Calculated properties

rhombohedral NaTiAlTaO6 (R3) by HSE06 -> maximum site-projected spin moment 0.707 μB
tetragonal La2Rh2Au (P4/mbm), La_Au^0, relative to the pure elements, supercell of 30 atoms by r2SCAN -> formation energy E_f 0.84 eV
monoclinic VWO5 (C2/c) by PBEsol -> volume 14.5 Å^3/atom
V4CrMn (P4/mmm), neutral V vacancy (next to 1 Cr, 4 Mn and 9 V), 24-atom cell, from the pure elements by PBEsol -> formation energy E_f 3.81 eV
Zn2SnO4 (Cmmm), P substituting for O (3-fold site), 1 in 16 by WC -> calculated E_gap (HOMO-LUMO) 0.000 eV
Mg2SSe (I-42d), (110) surface, 10.2 Å film by PBEsol -> E_vac − E_CBM 3.36 eV
monoclinic Na2Cu2CrTe4(010) surface (C2/m), t_film = 5.9 Å by HSE06 (remark: doubtful) -> E_vac − E_CBM 4.65 eV
SiC2N4 (Pn-3m), Mo substituting for Si, 1 in 8 by vdW-DF-C09 (remark: doubtful: it includes the strain energy of another functional's geometry) -> substitution energy E_sub 3.05 eV
Ta3Co (Pm-3n) by PBEsol+SOC -> near-Fermi-level density of states (DOS, window half-width ≈ 0.4 eV) 0.782 states/eV per atom
tetragonal PdNi4Cu4(100) surface (I4/mmm), t_film = 7.6 Å by r2SCAN+rVV10 -> near-Fermi-level density of states (DOS, window half-width ≈ 0.2 eV) 0.742 states/eV per atom, spin polarization near EF -60.54 %, maximum site-projected spin moment 0.852 μB
monoclinic MgSn4ZnO6 (Cm) by MS0 -> CBM effective mass 0.52 m_e
AlB2-type titanium diboride, Pb_Ti, 5.56% Pb doping by r2SCAN -> unit-cell edge length a 3.031 angstrom, length of lattice vector c 3.293 angstrom, mean distance between the dopant and its 12 nearest neighbours 2.512 angstrom, volume change per atom 2.655 %
La2I5 (P21/m), (001) surface, 14.7 Å film by PBEsol -> workfunction 4.07 eV
monoclinic Rb2Al2Se3S (Pm) by AM05 (remark: doubtful: it includes the strain energy of another functional's geometry) -> mixing enthalpy with respect to Ama2 RbAlS2 and Ama2 RbAlSe2 -1.070 meV/atom
orthorhombic ordered Mg0.5Cd0.5Te(110) surface (Pmc21), t_film = 11.9 Å by BLYP+D3(BJ) -> ionization potential (IP) 5.26 eV
monoclinic TaW5(110) surface (C2/m), t_film = 9.0 Å by HSE06 (remark: doubtful: it includes the strain energy of another functional's geometry) -> specific surface energy 4.21 J/m^2